Calculated properties

Calculations on CaMg [Pm-3m] with r²SCAN yield a crystal density of 1.706 g/cc, an average nearest-neighbor distance of 3.440 Å, an a-axis lattice constant of 3.972 Å and an average distance from the Mg site to its 8 nearest neighbors of 3.440 Å.

With PET-MAD-S 1.6 (machine-learned potential), we obtain for Ta$_3$Pd$_2$ [I4/mmm] a modulus of rigidity (Hill average) of 48.06 GPa, a Hill Young's modulus E$_H$ of 132.2 GPa, an elastic tensor component C$_{11}$ of 203.7 GPa, an elastic tensor component C$_{12}$ of 189.5 GPa, an elastic tensor component C$_{13}$ of 143.3 GPa and an elastic tensor component C$_{33}$ of 237.3 GPa.

Calculations on AlB2 [P6/mmm] (-1.2% uniaxial strain along [11-20]) with SG4 yield a mean atomic volume of 8.3 Å³/atom.

Calculations on Al$_4$PSb$_3$ [P$\bar{4}$m2] with PET-OMat-S+D3(BJ) (machine-learned potential) yield an average κ$_L$ at room temperature of 20.90 W/(m·K), a lattice thermal conductivity perpendicular to the c axis at room temperature of 22.94 W/(m·K), a c-axis component of the lattice thermal conductivity tensor at room temperature of 16.81 W/(m·K) and an isotropic average of the lattice thermal conductivity tensor at room temperature in the absence of isotopic disorder of 21.16 W/(m·K).